Simulation summary

Pt4CoNiCu8 in P2/m by BEEF-vdW → D(E) averaged from about 0.4 eV below to about 0.4 eV above EF 0.594 states/eV per atom, DOS spin polarization near EF -35.63 %, largest atomic spin magnetic moment 1.752 Bohr magnetons
ordered Zr0.5Ti0.5O2 in P-42_1m, (100) facet, 9.4 Å thick film by PBEsol → electron affinity χ 4.5 eV